r²SCAN run on GdHf16TaC9N36 (P3, no. 143) finished: compression modulus = 172 GPa
r²SCAN run on Cd2MgCaTe4 (I-4, no. 82) finished: compression modulus = 36 GPa